Simulation summary

formula	case	functional	remark	result
a-InGaZnO4 (cooling rate 3 K/ps)	In atom (with a share of the trapped electrons; neighbours O at 2.10, 2.19, 2.22 and 2.27 Å; nearest metal Ga at 2.71 Å; 1.64 Å from the defect) at an O vacancy holding one H (charge -1; as H on metal; the missing O was bonded to 1 In and 2 Ga; nearest metals Ga at 1.6 Å, In at 1.6 Å, Ga at 2.2 Å, In at 3.1 Å and Ga at 3.6 Å)	LAK ΔSCF on r²SCAN geometries	not checked against measurements; a learned potential made the glass; metals trap two of the electrons, and in HSE06 such forms are almost never as stable as charge +1; without the cell's charged background, about 0.2 eV higher per unit of positive charge	In 3d chemical shift in binding energy, referenced to the average of all In sites in the defect-free film -0.59 eV
amorphous In-Ga-Zn oxide (In:Ga:Zn = 2:1:1)	In atom (neighbours O at 2.05, 2.08, 2.16, 2.22 and 2.25 Å; nearest metal Zn at 3.02 Å; 2.57 Å from the defect) at interstitial H (charge +1; as a hydroxyl; nearest metals In at 2.6 Å, Ga at 2.6 Å, In at 2.6 Å, Ga at 2.6 Å and In at 2.9 Å)	r²SCAN ΔSCF	not checked against measurements; a learned potential made the glass; includes a lasting rearrangement of the glass; without the cell's charged background, about 0.2 eV higher per unit of positive charge	In 3d chemical shift in binding energy, referenced to the average of all In sites in the defect-free film -0.04 eV
amorphous In-Ga-Zn oxide (In:Ga:Zn = 3:1:2)	In atom (neighbours O at 2.07, 2.08 and 2.12 Å; H at 1.76 Å; nearest metal Ga at 3.28 Å; 1.76 Å from the defect) at an O vacancy holding two H (charge +2; as one H on metal and a hydroxyl; the missing O was bonded to 2 In and 1 Ga; nearest metals In at 2.1 Å, In at 2.4 Å, Ga at 2.4 Å, Ga at 3.2 Å and Zn at 3.5 Å)	r²SCAN ΔSCF	not checked against measurements; a learned potential made the glass; without the cell's charged background, about 0.2 eV higher per unit of positive charge	In 3d chemical shift in binding energy, referenced to the average of all In sites in the defect-free film 0.46 eV
In2O3 in the amorphous state	metal with a share of the trapped electrons at an O vacancy (charge 0)	r²SCAN ΔSCF	not checked against measurements; a learned potential made the glass; most sites may ionize in a larger cell; some sites aren't minima in HSE06; some sites include a lasting rearrangement of the glass	average In 3d binding energy shift of the 6 In atoms coordinated by 5 O, with respect to the In average in the defect-free film -0.19 eV
amorphous In-Ga-Zn oxide (In:Ga:Zn = 1:1:4)	In atom (with a share of the trapped electrons; neighbours O at 2.07, 2.15 and 2.42 Å; nearest metal Zn at 2.80 Å; 2.72 Å from the defect) at interstitial H (charge -1; as a hydroxyl; nearest metals Zn at 2.5 Å, Zn at 2.6 Å, In at 2.7 Å, In at 2.8 Å and Zn at 2.9 Å)	r²SCAN ΔSCF	not checked against measurements; a learned potential made the glass; it may ionize in a larger cell; metals trap two of the electrons, and in HSE06 such forms are almost never as stable as charge +1; without the cell's charged background, about 0.2 eV higher per unit of positive charge	In 3d chemical shift in binding energy, referenced to the average of all In sites in the defect-free film -0.50 eV
amorphous oxide of In and Zn in the atomic ratio 2:1	In atom (neighbours O at 2.04, 2.18, 2.24 and 2.30 Å; H at 1.81 Å; nearest metal In at 3.31 Å; 1.81 Å from the defect) at an O vacancy holding one H (charge +1; as H on metal; the missing O was bonded to 3 In; nearest metals In at 1.8 Å, In at 2.1 Å, In at 3.5 Å, In at 3.6 Å and In at 3.6 Å)	HSE06 ΔSCF on r²SCAN geometries	not checked against measurements; a learned potential made the glass; includes a lasting rearrangement of the glass; without the cell's charged background, about 0.2 eV higher per unit of positive charge	In 3d chemical shift in binding energy, referenced to the average of all In sites in the defect-free film 0.02 eV
amorphous indium gallium zinc oxide with an atomic ratio of In:Ga:Zn = 2:2:1	In atom (neighbours O at 2.08, 2.18, 2.19 and 2.22 Å; H at 1.76 Å; nearest metal In at 3.30 Å; 1.76 Å from the defect) at interstitial H (charge -1; as H on metal; nearest metals In at 1.8 Å, In at 2.0 Å, Ga at 2.8 Å, In at 3.1 Å and Zn at 3.2 Å)	LAK ΔSCF on r²SCAN geometries	not checked against measurements; a learned potential made the glass; usually not the lowest form at this charge; without the cell's charged background, about 0.2 eV higher per unit of positive charge	In 3d chemical shift in binding energy, referenced to the average of all In sites in the defect-free film 0.01 eV
HfO2 on InGaZnO4 (both amorphous)	In atom (bonded to 4 O at 2.01 to 2.18 Å; 2.4 Å from the defect's centre; 1.5 Å into the amorphous InGaZnO4 from the interface) at an O vacancy with added F (charge +1; 2.6 Å into the amorphous InGaZnO4 from the interface) in a stack	HSE06 ΔSCF	atoms' shifts narrowly missed their lab check; one small model of the interface; includes a wider rearrangement of the stack	change in the same atom's In 3d binding energy on introducing the defect 0.45 eV
amorphous oxide of In and Ga in the atomic ratio 3:1	In atom (neighbours O at 2.15, 2.17, 2.17, 2.19, 2.19 and 2.23 Å; nearest metal In at 3.19 Å; 2.63 Å from the defect) at interstitial H (charge +1; as a hydroxyl; nearest metals In at 2.6 Å, In at 2.6 Å, Ga at 2.8 Å, In at 2.8 Å and In at 3.2 Å)	HSE06 ΔSCF on r²SCAN geometries	not checked against measurements; a learned potential made the glass; includes a lasting rearrangement of the glass; without the cell's charged background, about 0.2 eV higher per unit of positive charge	In 3d chemical shift in binding energy, referenced to the average of all In sites in the defect-free film -0.12 eV
amorphous indium gallium zinc oxide with an atomic ratio of In:Ga:Zn = 2:1:2	In atom (neighbours O at 2.07, 2.12, 2.23 and 2.31 Å; H at 1.83 Å; nearest metal Zn at 3.17 Å; 1.83 Å from the defect) at an O vacancy holding one H (charge +1; as H on metal; the missing O was bonded to 3 In; nearest metals In at 2.1 Å, In at 2.1 Å, In at 2.6 Å, In at 3.3 Å and Zn at 3.5 Å)	r²SCAN ΔSCF	not checked against measurements; a learned potential made the glass; without the cell's charged background, about 0.2 eV higher per unit of positive charge	In 3d chemical shift in binding energy, referenced to the average of all In sites in the defect-free film 0.16 eV
amorphous In-Ga-Zn oxide (In:Ga:Zn = 5:1:3)	In atom (neighbours O at 2.06, 2.15, 2.18 and 2.26 Å; H at 1.94 Å; nearest metal Ga at 2.95 Å; 1.94 Å from the defect) at an O vacancy holding two H (charge 0; as two H on metals; the missing O was bonded to 2 In and 1 Zn; nearest metals In at 2.1 Å, In at 2.1 Å, Zn at 2.2 Å, In at 3.2 Å and Zn at 3.2 Å)	HSE06 ΔSCF on r²SCAN geometries	not checked against measurements; a learned potential made the glass	In 3d chemical shift in binding energy, referenced to the average of all In sites in the defect-free film 0.64 eV
amorphous oxide of In and Zn in the atomic ratio 1:1	In atom (with a share of the trapped electrons; neighbours O at 2.09, 2.12 and 2.34 Å; nearest metal Zn at 2.95 Å; 3.65 Å from the defect) at interstitial H (charge -1; as a hydroxyl; nearest metals Zn at 2.7 Å, In at 2.7 Å, In at 2.8 Å, Zn at 2.8 Å and In at 3.0 Å)	r²SCAN ΔSCF	not checked against measurements; a learned potential made the glass; it may ionize in a larger cell; metals trap two of the electrons, and in HSE06 such forms are almost never as stable as charge +1; includes a lasting rearrangement of the glass; without the cell's charged background, about 0.2 eV higher per unit of positive charge	In 3d chemical shift in binding energy, referenced to the average of all In sites in the defect-free film -0.09 eV
amorphous In-Ga-Zn oxide (In:Ga:Zn = 10:1:1)	In atom (neighbours O at 2.04, 2.05, 2.10, 2.24 and 2.32 Å; nearest metal In at 3.06 Å; 2.05 Å from the defect) at an O vacancy (charge +2; the missing O was bonded to 2 In and 1 Ga; nearest metals In at 2.0 Å, In at 2.2 Å, Ga at 2.3 Å, In at 3.6 Å and Zn at 3.8 Å)	r²SCAN ΔSCF	not checked against measurements; a learned potential made the glass; includes a lasting rearrangement of the glass; without the cell's charged background, about 0.2 eV higher per unit of positive charge	In 3d chemical shift in binding energy, referenced to the average of all In sites in the defect-free film 0.18 eV